compound & symmetry & case & method & remark & result \\
\hline
the aqueous conversion of [Pt(CH2N5)2(H2O)2] (square planar, singlet, ligand bound by 2 ring N) to [Pt(CH2N5)(CH3N5)(OH)(H2O)] (square planar, singlet, ligand bound by 2 ring N, protonated at ring N) & - & balanced by liquid water; ligand, in any protonation state: 5-aminotetrazolate & r²SCAN-D4/SMD//B3LYP-D4 with no outer waters & not checked against measurements & standard Gibbs energy change at 25 °C -5.5 kJ/mol \\
gas-phase dissociative electron attachment e⁻ + Ge(OEt)2 → Ge(OEt)⁻ + OEt & - & - & CCSD(T)//ωB97X-D3(BJ) & not checked against measurements; a structure keeps a stray imaginary mode & thermochemical threshold energy at 0 K 3.36 eV \\
reaction Ti(NH3)CpCl2* → Ti(NH3)CpCl* + Cl* on N/Ti-terminated TiN(100) & - & - & r²SCAN+rVV10//rev-vdW-DF2 & this method puts whole depositions too far uphill & reaction energy (each species adsorbed separately) -0.29 eV \\
amorphous ternary oxide containing indium and zinc in a mole ratio of 5 to 1 & - & Zn atom (bonded to 4 O; 3.69 Å from the defect) at an O vacancy (charge +2; the missing O was bonded to 4 In; nearest metals In at 2.4 Å, In at 2.4 Å, In at 2.5 Å, In at 2.6 Å and Zn at 3.7 Å) & r2SCAN & not checked against measurements; a learned potential made the glass; without the cell's charged background, about 0.2 eV higher per unit of positive charge; with the core hole its sign may differ & initial-state Zn 1s binding-energy shift (relative to its element's mean in the defect-free film) 0.10 eV; initial-state Zn 1s binding-energy shift (relative to the same atom without the defect) 0.25 eV \\
bare Rh(111) & - & band of the symmetric C-H stretch of CH2 bonded to C and Rh (mixed with the antisymmetric C-H stretch of CH3 bonded to C; symmetric C-H stretch of CH3 bonded to C; one mode per cell) at the reacting site after the step ZnEt2 → ZnEt* + Et*, 1.0 nm² cell & rev-vdW-DF2 & not checked against measurements; the product may have lower forms & infrared intensity (per cell, field normal to the surface) 11 km/mol \\
bond-breaking step MoO2Br2* → MoOBr2* + oxygen adatom on molybdenum (110) with a preadsorbed CO density of 10.7 nm⁻² & - & surface cell area 1.12 nm² & RPBE//rev-vdW-DF2 & the saddle has no imaginary mode on a rigid slab; any barrier to entering the layer is left out; further bonds break past the saddle & energy of the transition state relative to the gas-phase reactant 2.68 eV \\
Si(100)-(2×1) with coadsorbed OH and H (one pair per dimer, all OH along one edge of the dimer row) & - & loss peak (mostly the Si-H stretch of SiH bonded to three Si) in the infrared difference spectrum (after less before, reacting groups only, field normal to the surface, 20 cm-1 line width) of the step O-H* + O-MoO2Cl* → (O)2MoO2* + HCl (earlier: MoO2Cl2 binds at O-H and loses Cl as HCl), cell area 1.2 nm² & r²SCAN+rVV10 & the product may have lower forms & harmonic wavenumber 2158 cm-1 \\
As vacancy near the heterointerface of Al0.25Ga0.75As grown pseudomorphically on GaAs(001) & - & in GaAs, 6.4 Å from interface 1, bonded to 4 Ga atoms & TASK & one site in one model; the same calculation in HSE06 missed its lab check & transition level above valence band of GaAs (+1/-1) 0.63 eV \\
MoP & P-6m2 & dissolved Rh, rich limits set by the pure elements or spontaneous vacancies, ignoring other compounds & RPBE on r²SCAN geometries & the same calculation in r2SCAN missed its lab check; this route is in doubt & equilibrium activation energy of diffusion by P vacancies, from its most stable site (Mo-rich) 3.94 eV; equilibrium activation energy of diffusion by P vacancies, from its most stable site (P-rich) 7.71 eV \\
GaN & - & Ru replacing Ga, charge -1, spin 2, about Cs symmetry, nucleus: N with 3 Ga at 1.90 Å and 1 Ru at 2.13 Å, 2.13 Å from the atom with the most spin & r²SCAN on HSE06 geometries & the ground state is unsure & quadrupole coupling eQVzz/h of ¹⁴N -0.96 MHz; net spin on the atom (in its Voronoi cell) 0.169 electrons \\
am-In2O3 & - & In atom (bonded to 6 O; 2.69 Å from the defect) at interstitial H (charge -1; as a hydroxyl; nearest metals In at 2.6 Å, In at 2.7 Å, In at 2.8 Å, In at 3.5 Å and In at 3.6 Å) & LAK on r²SCAN geometries & such values missed their lab check, which had only other elements; a learned potential made the glass; the structure isn't a minimum in HSE06; it may ionize in a larger cell; metals trap two of the electrons, and in HSE06 such forms are almost never as stable as charge +1; includes a lasting rearrangement of the glass; the sign means little, as η is near 1 & quadrupole coupling C_Q of ¹¹⁵In 153 MHz \\
wurtzite-phase Al0.67Sc0.33N (0001) layer between two grounded Ti-terminated TiN (111) contacts & - & 8 cation planes thick, ordered alloy with zigzag chains of the rarer cation, rock-salt TiN strained to fit the film, abrupt single-domain model, with 1/3 H added for each outermost cation at its top interface, polarized away from the top interface & PBEsol on r²SCAN+rVV10 geometries & not checked against measurements; the electrode is strained by up to 5.6% & shift of the top interface's electron barrier from the stoichiometric interface's 0.02 eV \\